First-principles data

## a-Ge₂₉Sb₂₀Se₅₁
r2SCAN+rVV10 results
remark: a learned potential made the glass; this method failed its lab check; its conductivities tend to be low
κAF at 600 K: 0.165 W m-1 K-1

## amorphous 84.8Ta₂O₅–5.7Al₂O₃–9.5ZrO₂ (mol%)
r2SCAN+rVV10 results
remark: a learned potential made the glass; this method failed its lab check; its conductivities tend to be low
κAF at 600 K: 0.826 W m-1 K-1

## a-Si₀.₈₈Zr₀.₁₂O₀.₃₁₇N₁.₁₂₂
r2SCAN+rVV10 results
remark: a learned potential made the glass; this method failed its lab check; its conductivities tend to be low
κAF at 100 K: 0.438 W m-1 K-1
κAF at 150 K: 0.697 W m-1 K-1
κAF at 200 K: 0.897 W m-1 K-1
κAF at 250 K: 1.05 W m-1 K-1
κAF at 400 K: 1.32 W m-1 K-1
κAF at 500 K: 1.41 W m-1 K-1

## a-Si₂₅Te₅₀S₂₅
r2SCAN+rVV10 results
remark: a learned potential made the glass; this method failed its lab check; its conductivities tend to be low
κAF at 600 K: 0.120 W m-1 K-1